Simulation summary

At the DLPNO-CCSD(T)/CBS//B3LYP-D4 plus ωB97M-V/SMD solvation level, water-induced Si–Si bond scission in the SiH2(OH)-SiH3 cluster model of silicon in aqueous solution (extra explicit H2O: 3, medium: pure water, path: associative, not the lowest found) (remark: this method missed its lab check) shows a Gibbs energy barrier at 25 °C (largest rise from the reactants or any minimum reached first) of 121.1 kJ/mol.

According to HSE06, hafnium incorporated on the magnesium sublattice (HfMg) in periclase (MgO) (energetically preferred configuration in each charge state) (remark: not checked against measurements) has a relaxation volume (charge 0) of 9.7 Å³.

At the ωB97M-V//ωB97X-D3(BJ) level, the gas-phase dissociation ZrCl3I⁻ → ZrCl3 + I⁻ (remark: not checked against measurements) shows a dissociation energy at 0 K of 2.20 eV.

According to r²SCAN, an O atom (bonded to 4 In; 2.65 Å from the defect) at an O vacancy holding two H (charge 0; as two H on metals; the missing O was bonded to 4 In; nearest metals In at 2.1 Å, In at 2.2 Å, In at 2.3 Å, In at 2.3 Å and In at 3.4 Å) in amorphous 10:1:1 indium-gallium-zinc oxide (remark: not checked against measurements; a learned potential made the glass; with the core hole its sign may differ) has an initial-state O 1s binding-energy shift (relative to its element's mean in the defect-free film) of -0.03 eV and an initial-state O 1s binding-energy shift (relative to the same atom without the defect) of 0.30 eV.